Ru(CH₂C(CH)CH₂)(CO)₃* → Ru(CO)₃* + CH₂C(CH)CH₂* on the Al/Ru-terminated RuAl(110) surface was studied in optB88-vdW//rev-vdW-DF2 (remark: the same calculation in rev-vdW-DF2 missed its lab check; a ligand is bound by another atom than usual; the barrier may be far too high, as the path may not begin at the reactant's lowest pose), where its activation energy from the adsorbed reactant equals 0.70 eV.
Within HSE06 hybrid DFT, a nearest-neighbor V(N)–Al(Si) pair in disilicon dinitride oxide (space group Cmc2₁) (charge-state-specific ground-state geometry) (remark: the supercell may bias an open shell's anisotropy; not checked against measurements) is found to have a ΔE_f (q = -1, E_F = E_VBM) at a hydrostatic volume change ΔV/V_0 = -1.5% of 70 meV, a ΔE_f (q = -1, E_F = E_VBM) at a hydrostatic volume change ΔV/V_0 = +1.5% of -73 meV, a change in defect formation energy at -2% biaxial strain in the (001) plane for charge state -1, with the Fermi level at the VBM of -14 meV, a change in defect formation energy at +2% biaxial strain in the (001) plane for charge state -1, with the Fermi level at the VBM of -137 meV, a ΔE^f (q = -1, E_F = E_v, σ ∥ [100], ε = -1%) of 43 meV and a ΔE^f (q = -1, E_F = E_v, σ ∥ [100], ε = +1%) of -62 meV.
Within rev-vdW-DF2, the band of the antisymmetric C-H stretch of CH3 bonded to S (2 modes per cell) at the reacting site after the step OH* + MeSO3H → O3SMe* + H2O on hydroxylated m-HfO₂(1̄11) surface (OH coverage: 2.3 nm⁻² terminal, 2.3 nm⁻² bridging) (cell area 1.3 nm²) (remark: the product may have lower forms) is found to have an average bond length for the stretching mode of 1.098 Å.
An O atom (bonded to 1 In and 3 Zn at 2.02 to 2.17 Å) in In-Zn-O in the amorphous phase (In:Zn at. ratio 1:3) (melt-quench model no. 6, without defects) was studied in r2SCAN meta-GGA (remark: such values missed their lab check; a learned potential made the glass), where its electric quadrupole coupling constant C_Q of the O-17 nucleus equals 3.25 MHz and its η_Q equals 0.66.